Simulation summary

We ran PBE+D3(BJ) on Li6AsPO8 [Pm] and found that its directionally averaged hole effective mass (harmonic mean) is 3.681 m0.